[r²SCAN+SOC] AgCaGe₂(010) (space group P2₁/m, No. 11), 6.4 Å thick film: N(E) within ~0.2 eV of EF = 0.290 states/eV per atom
[HSE03] Ag₄La₅(010) (space group C2/m, No. 12), 6.0 Å thick film: N(E) within ~0.2 eV of EF = 0.988 states/eV per atom
[r²SCAN] La5YAs6 (space group C2/m), (010) surface, 19.3 Å film: N(E) within ~0.2 eV of EF = 0.130 states/eV per atom
[r²SCAN] CaSr₂(110) (space group I4/mmm, No. 139), 14.5 Å thick film: N(E) within ~0.2 eV of EF = 1.261 states/eV per atom
[DFT-LDA] Al₂Cr(001) (space group I4₁/amd, No. 141), 17.3 Å thick film: N(E) within ~0.2 eV of EF = 0.605 states/eV per atom, spin polarization ratio near the Fermi energy = 15.53 %, max. atomic spin moment ms = 3.484 Bohr magnetons
[EV93] Ga₃Pt₂Mg₄(100) (space group C2/m, No. 12), 13.6 Å thick film: N(E) within ~0.2 eV of EF = 0.311 states/eV per atom
[r²SCAN+SOC] W5Ag3 (space group Immm), (100) surface, 8.3 Å film: N(E) within ~0.2 eV of EF = 0.751 states/eV per atom
[rev-vdW-DF2] Rh₂TaMg(110) (space group P4/mmm, No. 123), 10.7 Å thick film: N(E) within ~0.2 eV of EF = 0.673 states/eV per atom